Computed values

Compound & Symmetry & System & Method & Remark & Defect formation energy [eV] & lab value \\
\hline
Pt2Al3 & No. 164 & neutral Al vacancy (V_Al) (6-fold site), 30-atom host supercell, Al-rich regime & PET-OMat-S (machine-learned potential) & - & 2.0 & - \\
rhombohedral antimony & No. 166 & neutral lattice vacancy (V_Sb), 32-atom host supercell, chemical potentials taken from the elemental phases & r2SCAN meta-GGA & doubtful: it includes the strain energy of another functional's geometry & 1.6 & Sb (rhombohedral, R-3m): vacancy formation energy = 1.4 eV \\
NbFeB & No. 157 & neutral Fe vacancy (V_Fe), 27-atom host supercell, chemical potentials taken from the elemental phases & DFT (PBE) & doubtful: it includes the strain energy of another functional's geometry & 1.9 & - \\
BaSrIn4As4 & P-3m1 & neutral Li interstitial, 30-atom cell, from the pure elements & PET-OMat-S (machine-learned potential) & - & -0.2 & - \\
L12 Ag3In & No. 221 & neutral antisite Ag on the In sublattice (Ag_In), 32-atom host supercell, In-rich regime & MACE-MPA-0 (machine-learned potential) & - & 0.2 & - \\
PdNiSi2 & No. 31 & neutral Ni vacancy (V_Ni), 32-atom host supercell, chemical potentials taken from the elemental phases & DFT (PBE) & doubtful: it includes the strain energy of another functional's geometry & 1.8 & - \\
W3GeSi5 & Fmm2 & neutral O interstitial, 27-atom cell, from the pure elements & DFT (PBE) & doubtful: it includes the strain energy of another functional's geometry & 1.9 & - \\
ordered Cd0.5Hg0.5Se & No. 115 & neutral antisite Hg on the Cd sublattice (Hg_Cd), 32-atom host supercell, chemical potentials taken from the elemental phases & r2SCAN meta-GGA & doubtful: it includes the strain energy of another functional's geometry & 1.0 & - \\
RbAu4In2 & No. 140 & neutral antisite Au on the In sublattice (Au_In), 28-atom host supercell, chemical potentials taken from the elemental phases & PBE+D4 & doubtful: it includes the strain energy of another functional's geometry & 0.7 & - \\
TiMn2B6 & No. 166 & neutral H interstitial (H_i), 36-atom host supercell, chemical potentials taken from the elemental phases & r2SCAN meta-GGA & doubtful: it includes the strain energy of another functional's geometry & 1.9 & - \\
ZnO & F-43m & neutral O vacancy, 32-atom cell, O-rich & MACE-MPA-0 (machine-learned potential) & - & 4.3 & - \\
CoNiTi2O6 & No. 146 & neutral Ti vacancy (V_Ti) (site 2 of 2), 40-atom host supercell, chemical potentials taken from the elemental phases & DFT (PBEsol) & not the ground state; doubtful & 7.3 & - \\
SnBiSbTe4 & No. 160 & neutral Bi vacancy (V_Bi), 28-atom host supercell, chemical potentials taken from the elemental phases & DFT-LDA & - & 1.6 & - \\
Pt3S2Se4 & No. 156 & neutral Pt vacancy (V_Pt) (site 2 of 3), 36-atom host supercell, chemical potentials taken from the elemental phases & optB88-vdW & doubtful: it includes the strain energy of another functional's geometry & 2.3 & - \\
trigonal tellurium & No. 152 & neutral lattice vacancy (V_Te), 27-atom host supercell, chemical potentials taken from the elemental phases & RPBE & doubtful: it includes the strain energy of another functional's geometry & 0.4 & Te (P3121): vacancy formation energy = 0.8 eV (single crystal, approximate, from quenched-in acceptor concentration attributed to vacancies, quenching) \\
Ti2NbAl9 & No. 2 & neutral Al vacancy (V_Al) (site 2 of 4), 24-atom host supercell, chemical potentials taken from the elemental phases & PET-OMAD-S (machine-learned potential) & - & 2.4 & - \\
Cu4In3GaO8 & P-3m1 & neutral Cu vacancy (site 2 of 2), 48-atom cell, from the pure elements & PET-OMat-S (machine-learned potential) & - & 1.0 & - \\
nickel trialuminide & No. 65 & neutral Ni vacancy (V_Ni), 48-atom host supercell, Ni-rich regime & DFT (PBEsol) & - & 1.6 & - \\
CsCl-type MgPd & Pm-3m & neutral Mg-on-Pd antisite, 32-atom cell, Mg-rich & r2SCAN meta-GGA & - & 0.0 & - \\
Mg3CdZn2O6 & No. 1 & neutral O vacancy (V_O) (site 1 of 6), 24-atom host supercell, chemical potentials taken from the elemental phases & MACE-MPA-0 (machine-learned potential) & - & 5.1 & - \\
ScIn3Al2N6 & Cm & neutral In-on-Al antisite (site 2 of 2), 36-atom cell, from the pure elements & DFT (PBE) & doubtful: it includes the strain energy of another functional's geometry & 3.0 & - \\
ordered ZnS0.5Se0.5 & No. 115 & neutral Zn vacancy (V_Zn), 32-atom host supercell, chemical potentials taken from the elemental phases & DFT (PBE) & - & 3.5 & - \\
molybdenum phosphide & No. 194 & neutral antisite P on the Mo sublattice (P_Mo) (site 2 of 2), 32-atom host supercell, Mo-rich regime & DFT (PBEsol) & - & 5.0 & - \\
ordered Ge0.1Si0.9 & No. 8 & neutral native Si interstitial (Si_i), 30-atom host supercell, Si-rich regime & PET-OMAD-S (machine-learned potential) & - & 3.4 & - \\